Computed values

formula, space group, functional, result, measured
NaMo3S6, "P6322, #182", r2SCAN meta-GGA, density 4.15 g/cm³; energy above competing phases 43 meV/atom; cohesive energy 4.54 eV/atom; states at Fermi level 0.65 per eV per atom, -
La2SnSe3, "P-4m2, #115", HSEsol, volume 26 Å³ per atom, -
Be7SiB2C2, P-4m2, r2SCAN+rVV10, formation energy -0.1 eV per atom, -
Mn3FeGeAs, "P4mm, #99", r2SCAN meta-GGA, largest atomic moment 3.58 μB; magnetisation 1.58 T; size of the spin polarisation at Fermi level 16 %; lead of parallel spins over the best other order 5.9 meV per magnetic atom, -
As2O3, "Fdd2, #43", r2SCAN+D4, computed least direct gap 4.24 eV, "As2O3 (monoclinic, P21/c): band gap = 4.0 eV"
KLiSiF6, "P312, #149", r2SCAN meta-GGA, magnetic moment 0.0 μB per atom, -
TaPb7S2, "P-3m1, #164", r2SCAN+rVV10, magnetic moment 0.0 μB per atom, -
Mg2SiS4, "I-42m, #121", r2SCAN meta-GGA, density 2.08 g/cm³; energy above competing phases 53 meV/atom; cohesive energy 4.12 eV/atom, -
ScRuAs, "P-62m, #189", r2SCAN+rVV10, formation energy -1.1 eV per atom, -
LaCoSi, "P4/nmm, #129", DFT (PBE), largest atomic moment 0.41 μB; magnetisation 0.06 T; size of the spin polarisation at Fermi level 36 %; lead of parallel spins over the best other order 1 meV per magnetic atom, -
Cr2TiSe4, "C2/m, #12", r2SCAN meta-GGA, magnetic moment 1.1 μB per atom, -
CuMnSI, "P4/nmm, #129", DFT (PBE), density 4.21 g/cm³; energy above competing phases 22 meV/atom; cohesive energy 3.34 eV/atom, -
TiAuAl, P63/mmc, r2SCAN meta-GGA, largest atomic moment 0.81 μB; magnetisation 0.00 T; size of the spin polarisation at Fermi level 0.0 %; lead of parallel spins over the best other order -13 meV per magnetic atom, -
Bi3CoOs3O13, "Cm, #8", r2SCAN meta-GGA, volume 13 Å³ per atom, -
ZnNi6O8, "Cmmm, #65", r2SCAN+U, formation energy -1.2 eV per atom, -
K2AgCuF6, "P21/c, #14", r2SCAN meta-GGA, computed least direct gap 0.45 eV, -
Ti2BeP, "Pmn21, #31", r2SCAN meta-GGA, magnetic moment 0.0 μB per atom, -
Cs3GdI6, "R-3m, #166", DFT (PBE), magnetic moment 0.7 μB per atom, -
AgHgCl4, "P21/c, #14", r2SCAN+rVV10, volume 25 Å³ per atom, -
Cd2Mn3O8, "C2/m, #12", r2SCAN meta-GGA, computed least direct gap 1.95 eV, -
InGaTe2, "R3m, #160", r2SCAN meta-GGA, volume 35 Å³ per atom, -
MgTiNi2Si2, P21/m, r2SCAN meta-GGA, shear modulus 77 GPa; Young's modulus 197 GPa, -
KInO2, "I-42d, #122", r2SCAN meta-GGA, formation energy -1.7 eV per atom, -
CsNa2Au3Bi2, P-3m1, r2SCAN+rVV10, magnetic moment 0.0 μB per atom, -